Computed values

- amorphous HfO2 surface at a coverage of 6.7 OH per nm², C atom (bonded to 3 H and N; one of 2 alike) of intact adsorbed HNMe2, coverage 0.84 per nm²: r²SCAN ΔSCF on r²SCAN+rVV10 geometries (remark: not checked against measurements; one small patch, and a learned potential made the glass) core-level C 1s binding-energy shift (relative to C bonded to 3 H and N in gaseous HNMe2) -0.63 eV, initial-state part of the C 1s shift (relative to C bonded to 3 H and N in gaseous HNMe2) 0.65 eV, final-state (screening) part of the C 1s shift (relative to C bonded to 3 H and N in gaseous HNMe2) -1.28 eV
- hcp Ru asymmetric 70° GB (10 -6 -4 1)/(8 -6 -2 -9) with interstitial O, site ranked 26 of 137 from the most stable by a learned potential, 0.99 solute atoms per nm²: GGA-PBEsol (remark: not checked against measurements) impurity segregation energy from the most stable site in the ruthenium bulk (negative if the impurity is bound) -1.93 eV
- Co(tmeda)Cl2 adsorbed on Co/Si-terminated CoSi(100), tmeda: tetramethylethylenediamine: r²SCAN+rVV10//rev-vdW-DF2 (remark: the same calculation in rev-vdW-DF2 missed its lab check on binding energies; the energy of spin polarization is rev-vdW-DF2's; the slab's lower magnetic state isn't used) harmonic Gibbs free energy of adsorption at 10 Pa and 200 °C -1.48 eV, harmonic Gibbs free energy of adsorption at 10 Pa and 300 °C -1.13 eV, harmonic Gibbs free energy of adsorption at 10 Pa and 400 °C -0.79 eV
- clean (110) surface of tungsten, (cyclopentadienyl)tris(dimethylamido)hafnium adsorbed on a full inhibitor layer of 3-hexyne (bound by hexyne → C6H9* + ½ H2; 3.4 per nm²), 1.48 nm² cell, gas at 10 Pa: transition-state theory on r²SCAN+rVV10 (remark: not checked against measurements; with estimated vibrations) log10 θ_eq of the intact molecule at 250 °C, neglecting reactions -8.2
- dried a-SiO2 with strained, exposed Si sites and 1.4 free OH/nm², reaction aniline → NHPh* + H* (by N-H scission, opening one of the surface's Si-O bonds), 1.45 nm² cell: ωB97M-V//r²SCAN+rVV10 with a CCSD(T) cluster correction (remark: r2SCAN+rVV10 missed its lab check on barriers; one patch of a glass that a learned potential made; the slab has a lower form) E_TS relative to the separated reactants -1.11 eV
- dangling bond on oxygen bridging two hafnium atoms, with hydrogen introduced, near the interface of an amorphous HfO2 film on a single layer of WSe2, 1.4 Å into the amorphous HfO2 from interface 2: HSE06+D3(BJ) (remark: one site in one model; a lower structure may be missing; not checked against measurements) binding energy (positive if bound) relative to interstitial H 5.3 Å into the amorphous HfO2 (Fermi level at the VBM of monolayer WSe2) 0.76 eV, binding energy (positive if bound) relative to interstitial H 5.3 Å into the amorphous HfO2 (Fermi level at mid-gap of monolayer WSe2) 0.76 eV, binding energy (positive if bound) relative to interstitial H 5.3 Å into the amorphous HfO2 (Fermi level at the CBM of monolayer WSe2) 0.33 eV
- diamond cubic Si (Fd-3m), Au on Si's site next to interstitial Si, charge -1, atom: Au with 5 Si at 2.29 to 2.58 Å, part of the defect: PBEsol ΔSCF on r²SCAN geometries (remark: such values missed their lab check, which had only other elements; the reference defect: the ground state's spin is unsure; one k-point can split like atoms by about 0.3 eV; the frozen core may make Au's shifts too large; less sure, as charge may have moved towards the hole) Au 4f BE shift referenced to the gold-on-silicon defect with charge -1 -0.09 eV
- elementary step CH3CH2NHCH3* → CH3NHCH2CH2* + H* at the Ni/Si-terminated (111) surface of NiSi: rev-vdW-DF2 (remark: not checked against measurements) energy change of the surface reaction, each species adsorbed on its own -0.48 eV
- gaseous WCl5(AsH3), name: (arsine)pentachlorotungsten: r²SCAN-D4//ωB97X-D3(BJ) (remark: not checked against measurements) vertical ionization potential 7.96 eV, ionization energy (adiabatic) 7.83 eV, vertical electron affinity 2.79 eV, electron affinity (adiabatic) 3.12 eV, vertical detachment energy of the anion 3.28 eV
- 4H-SiC, interstitial N atom (N_i), net spin 1 μB at charge 0 and 0 μB at charge -1, in a metastable form at charge -1: HSE (remark: such values missed their lab check) emission bandwidth at 0 K for hole capture by a center of charge -1 0.51 eV
- a free-standing (011) film of 8 cation layers cut from polar orthorhombic (Pca21) Hf0.5Zr0.5O2, polar axis c, Hf and Zr in alternate planes, with 1 H2O taken up on each face and 1 × (H⁺ taken off on the positive face and H⁺ added on the negative face) per 37 Å² cell: r²SCAN+rVV10 (remark: not checked against measurements) out-of-plane distance between metal-ion layers 7 and 8, numbered from the positively poled face 1.645 Å
- unimolecular decomposition of BH2Br(g) to BH2(g) and Br(g): B2GP-PLYP-D3(BJ)//ωB97X-D3(BJ) (remark: not checked against measurements) 0 K bond dissociation energy 4.47 eV
- F_O in amorphous In-Ga-Zn-O (In:Ga:Zn = 2:2:1), charge +1, as a fluoride ion, with F bonded to Ga at 2.11 Å, In at 2.19 Å, In at 2.21 Å, Zn at 2.42 Å: r²SCAN (remark: a learned potential made the glass) ω_max of the defect (harmonic, host fixed) 369 cm^-1, Bader partial charge on that fluorine -0.80 e
- N_O in amorphous In-Ga-Zn-O (In:Ga:Zn = 2:3:1), charge 0, with N bonded to Ga at 1.89 Å, Ga at 1.92 Å, In at 2.09 Å: r²SCAN (remark: a learned potential made the glass) Bader partial charge on that nitrogen -1.14 e
- Si in place of one Ta atom 0.6 Å below the N-terminated ε-TaN(10-11) surface: rev-vdW-DF2 (remark: this method missed its lab check on pure metals; reference state: metastable, as a structure with a displaced host atom lies lower) segregation energy ΔE_seg referenced to a like site 3.7 Å beneath the surface (negative values favour this site) -3.24 eV
- Mo (Im-3m), freestanding 1.1-nm-thick (100)-oriented thin film, 7 atomic layers, with 10.1 N atoms/nm² adsorbed in an ordered layer on the top face: RPBE on rescaled r²SCAN geometries (remark: not checked against measurements) [E(slab + n N) − E(slab) − (n/2) E(N2)]/n without ZPE -1.51 eV
- threefold-coordinated Si atom bonded to two O and one Si near the interface of SiO2 on Si0.75Ge0.25(110) strained to the in-plane lattice constant of Si, 1.4 Å into the amorphous SiO2 from interface 1, total charge -1, reaction: Si-H + H in a bond of the channel → bare Si + H2: HSE06 + transition-state theory with a kT/h prefactor (remark: one path at one site in one model; the bonds that change differ from those named; the products have a lower arrangement; this method missed its lab check) log10 k_−1 (k_−1 in s⁻¹, reverse step, ZPE-corrected) at 125 °C 6.0, log10 k_−1 (k_−1 in s⁻¹, reverse step, ZPE-corrected) at 400 °C 9.0
- encounter complex in the gas-phase protolytic reaction of Ga(C2H5)3 with N2H4 yielding Ga(NH2NH)(C2H5)2 and C2H6, singlet: r²SCAN-D4//ωB97X-D3(BJ) (remark: not checked against measurements) H_rel (298 K, separated reactants as zero) -81.8 kJ mol⁻¹
- S-site Pt in free-standing 2H-MoS2 single layer: r²SCAN+rVV10 stable defect charge q (E_F = midgap) 0.00 e
- isolated Ag atom on a suspended pristine 1T-PtS2 monolayer: HSE06+rVV10 on r²SCAN+rVV10 geometries (remark: the same calculation in r2SCAN+rVV10 missed its lab check; the highest hop lies on one face, not in the crossing) energy of the transition state for crossing the sheet, with the free atom as zero 2.36 eV
- amorphous InGaZnO4 cooled from the melt at 270 K/ps, Zn atom (bonded to 3 O; to 4 O without the defect; 2.00 Å from the defect) at an O vacancy (charge 0; the missing O was bonded to 2 In, 1 Ga and 1 Zn; nearest metals Ga at 1.6 Å, In at 1.9 Å, Zn at 2.0 Å, In at 2.3 Å and In at 3.6 Å): LAK on r²SCAN geometries (remark: such values missed their lab check; a learned potential made the glass) ⁶⁷Zn NQCC (C_Q) 38.2 MHz
- substitutional N on the O site in amorphous Ga-Zn-O (Ga:Zn = 1:1), at an O site originally bonded to Ga at 1.79 Å, Zn at 1.90 Å, Zn at 1.95 Å: HSE (remark: a learned potential made the glass; not checked against measurements, and a related check on crystals missed; a single hole may be bound too weakly; one site in one model; includes a lasting rearrangement of the glass) defect correlation energy U_eff 0.32 eV
- Y- and F-doped o-HfO2 (Pca2₁), Y on 6.25% of cation sites and F on 3.12% of anion sites, stress-free, one quasi-random Hf30Y2O62F2 cell, single domain, axis 1 the long one and 3 along the polarization as counted from fluorite: GGA-PBEsol (remark: not checked against measurements) elastic constant C44 88 GPa, elastic constant C55 87 GPa, elastic constant C66 125 GPa
- CaSi (Cmcm), Ca on Si's site paired with one Si vacancy: RPBE + transition-state theory with r²SCAN vibrations (remark: the same calculation in r2SCAN missed its lab check on diffusion in compounds; a lower path may exist; uses lower magnetic states in which it wasn't relaxed) log10 of the defect diffusion coefficient along the b axis in cm²/s at 300 °C -22.9